{"compound": "Ge(100)-(2×1):H with one H per dimer atom", "system": "methylsilane adsorbed, 1.28 nm² cell", "method": "rev-vdW-DF2//r2SCAN+rVV10", "remark": "not checked against measurements", "molecular adsorption energy (negative if bound) [eV]": -0.24}
{"compound": "clean Mo(110)", "system": "bis(acetylacetonato)dioxomolybdenum adsorbed on a full inhibitor layer of acetylacetone (enol) (bound by Hacac → C5H7O2* + ½ H2; 3.3 per nm²), less one molecule per cell,, 1.54 nm² cell", "method": "optB88-vdW//r2SCAN+rVV10", "remark": "not checked against measurements; the inhibitors move aside, over an unknown barrier", "molecular adsorption energy (negative if bound) [eV]": -2.44}
{"compound": "AlN(0001) surface terminated by NH2 on three quarters of the top Al and by NH3 on the remaining quarter", "system": "3-hexyne adsorbed, 1.00 nm² cell", "method": "HSE06-D3(BJ)//r2SCAN+rVV10", "remark": "not checked against measurements; the polar slab has an unscreened field", "molecular adsorption energy (negative if bound) [eV]": -0.55}
{"compound": "amorphous Si3N4 surface with 4.3 NH2 nm⁻² and 4.3 NH nm⁻²", "system": "1,2-ethanedithiol adsorbed, 1.16 nm² cell", "method": "HSE06-D3(BJ)//r2SCAN+rVV10", "remark": "not checked against measurements; one patch of a glass that a learned potential made; the slab has a lower form", "molecular adsorption energy (negative if bound) [eV]": -0.92}